Calculated properties

Calculations on PdGeTeO6 [P-31c] with r2SCAN meta-GGA yield an in-plane (ab) hole effective mass of 9.1 m0 and a hole effective mass along the c axis of 4.9 m0.

With r²SCAN+rVV10, we obtain for C13H19NO2 [Cc] a CBM effective mass of 3.90 m0.

Calculations on CoRuS2 [P-4m2] with r²SCAN+rVV10 yield a minimum Co–S interatomic distance of 2.24 Å and a minimum Ru–S interatomic distance of 2.24 Å.

With r2SCAN meta-GGA, we obtain for V4ZnAl [P4/mmm] an average volume of vanadium atoms by Bader partitioning of 13.2 Å3, an average volume of zinc atoms by Bader partitioning of 15.7 Å3 and an average volume of aluminum atoms by Bader partitioning of 15.3 Å3.

With r2SCAN meta-GGA, we obtain for Ti5Ge2Sb2 [Cmce] a minimum Ti–Ge interatomic distance of 2.61 Å and a minimum Ti–Sb interatomic distance of 2.78 Å.

With r2SCAN meta-GGA, we obtain for Au4Al [I4/m] a 11 component of the elastic stiffness tensor in Voigt notation of 151 GPa, a 12 component of the elastic stiffness tensor in Voigt notation of 108 GPa, a 13 component of the elastic stiffness tensor in Voigt notation of 133 GPa, a 33 component of the elastic stiffness tensor in Voigt notation of 167 GPa, a 44 component of the elastic stiffness tensor in Voigt notation of 35.0 GPa and a 66 component of the elastic stiffness tensor in Voigt notation of 16.5 GPa.

Calculations on C2H7MnO8P [P21/c] with r²SCAN+U+rVV10 yield a 46 component of the elastic stiffness tensor in Voigt notation of 3.3 GPa.

With r2SCAN meta-GGA, we obtain for CaGd2O4 [Pnma] a mean atomic volume of 14.2 Å^3/atom.

With r2SCAN meta-GGA, we obtain for NpIr5P2 [Immm] a (ρλ)_max (worst transport axis) of 53.4 ×10⁻¹⁶ Ω m².

Calculations on Sc2SeS [R3m] with r2SCAN meta-GGA yield a 11 component of the elastic stiffness tensor in Voigt notation of 169 GPa, a 12 component of the elastic stiffness tensor in Voigt notation of 50.6 GPa, a 13 component of the elastic stiffness tensor in Voigt notation of 62.5 GPa, a 33 component of the elastic stiffness tensor in Voigt notation of 190 GPa, a 44 component of the elastic stiffness tensor in Voigt notation of 68.9 GPa and a 14 component of the elastic stiffness tensor in Voigt notation of -11.5 GPa.

Calculations on V6CoAl [Pm-3] with r2SCAN meta-GGA yield an Im ε_inter at ħω = 3 eV of 16 and an Im ε_inter at ħω = 5 eV of 9.4.

Calculations on TiCo3Ga2 [P-3m1] with r2SCAN meta-GGA yield a 11 component of the elastic stiffness tensor in Voigt notation of 328 GPa, a 12 component of the elastic stiffness tensor in Voigt notation of 110 GPa, a 13 component of the elastic stiffness tensor in Voigt notation of 91.8 GPa, a 33 component of the elastic stiffness tensor in Voigt notation of 342 GPa, a 44 component of the elastic stiffness tensor in Voigt notation of 89.9 GPa and a 14 component of the elastic stiffness tensor in Voigt notation of 22.9 GPa.